{"formula": "Si (elemental silicon)", "case": "nearest-neighbor Au_Si–C_Si pair, charge -1, spin 1, about C3v symmetry, nucleus: Au with 1 C at 2.26 Å and 3 Si at 2.46 to 2.47 Å, part of the defect and with the most spin", "xc": "r2SCAN on HSE06 geometries", "∫(ρ↑ − ρ↓) dV over the atom's Voronoi cell [electrons]": 0.358}
{"formula": "monoclinic HfO2", "sg": "P21/c", "case": "vacancy of O next to a vacancy of O, charge -1, spin 1/2, on the O site with 4 Hf at a mean 2.20 Å and the O site with 4 Hf at a mean 2.20 Å, about Ci symmetry, nucleus: Hf with 5 O at 2.05 to 2.25 Å, with the most spin, mean of 2 alike", "xc": "hybrid DFT (HSE06)", "∫(ρ↑ − ρ↓) dV over the atom's Voronoi cell [electrons]": 0.276, "atomic s spin population ρs (PAW sphere) [electrons]": 0.002, "integrated p spin density inside the atomic PAW sphere [electrons]": 0.005, "d contribution to the site's PAW-sphere spin magnetisation [electrons]": 0.154}
{"formula": "GaAs (gallium(III) arsenide)", "case": "point defect P_Ga, charge +1, spin 1/2, about C3v symmetry, nucleus: As with 4 Ga at 2.45 Å, 7.99 Å from the atom with the most spin, mean of 6 alike", "xc": "PBEsol on HSE06 geometries", "∫(ρ↑ − ρ↓) dV over the atom's Voronoi cell [electrons]": 0.004}
{"formula": "quartz (silicon dioxide)", "sg": "P3₂21", "case": "nearest-neighbor B_Si–Ge_Si pair, charge +1, spin 1, about C1 symmetry, nucleus: Si with 4 O at 1.59 to 1.69 Å, 1.69 Å from the atom with the most spin", "xc": "hybrid DFT (HSE06)", "remark": "HSE06, which gave the structure, may spread the hole too far", "∫(ρ↑ − ρ↓) dV over the atom's Voronoi cell [electrons]": -0.008, "atomic s spin population ρs (PAW sphere) [electrons]": -0.003, "integrated p spin density inside the atomic PAW sphere [electrons]": -0.007, "d contribution to the site's PAW-sphere spin magnetisation [electrons]": -0.002}
{"formula": "4H-carborundum", "case": "nearest-neighbor F_C–N_C pair, 4H polytype, charge -1, spin 1/2, on the hexagonal site of C and the quasi-cubic site of C, about C1 symmetry, nucleus: F with 2 Si at 1.63 to 2.01 Å, part of the defect, 2.01 Å from the atom with the most spin", "xc": "hybrid DFT (HSE06)", "∫(ρ↑ − ρ↓) dV over the atom's Voronoi cell [electrons]": 0.034, "integrated p spin density inside the atomic PAW sphere [electrons]": 0.014}
{"formula": "beta-trisilicon tetranitride", "case": "point defect Cr_Si, charge 0, spin 1, about Cs symmetry, nucleus: Si with 4 N at 1.71 to 1.74 Å, 2.94 Å from the atom with the most spin, mean of 4 alike", "xc": "PBEsol on HSE06 geometries", "∫(ρ↑ − ρ↓) dV over the atom's Voronoi cell [electrons]": 0.010}
{"formula": "zinc-blende SiGe", "sg": "F-43m", "case": "Cu on Si's site, an ordered alloy, charge -2, spin 1/2, about Cs symmetry, nucleus: Ge with 1 Cu at 2.36 Å and 3 Si at 2.38 to 2.41 Å, with the most spin", "xc": "PBEsol on HSE06 geometries", "∫(ρ↑ − ρ↓) dV over the atom's Voronoi cell [electrons]": 0.140}
{"formula": "zircon-type hafnium orthosilicate", "case": "point defect Vac_Hf, charge -1, spin 1/2, about C1 symmetry, nucleus: Hf with 8 O at 2.09 to 2.28 Å, 4.23 Å from the atom with the most spin", "xc": "r2SCAN on HSE06 geometries", "remark": "this charge is never the stable one", "∫(ρ↑ − ρ↓) dV over the atom's Voronoi cell [electrons]": 0.000}